DFT results

crystal; space group; case; method; remark; result
AuCu5; Cmmm; (100) slab, 5.5 Å slab; rMS-RPBEl; doubtful: it includes the strain energy of another functional's geometry; surface energy 1.48 J/m²
BaZn2Si2O7; Cmcm; Sb replacing Si, 1 in every 4 substituted; AM05; -; "computed widest gap near the Fermi level 1.586 eV; computed gap between filled and empty levels 0.123 eV"
Pd8AuIn2; C2/m; (110) slab, 7.7 Å slab; DFT-r2SCAN; -; surface energy 1.56 J/m²
In3PAs2; Imm2; (100) surface, 8.5 Å film; DFT-PBEsol; -; ionization potential 5.02 eV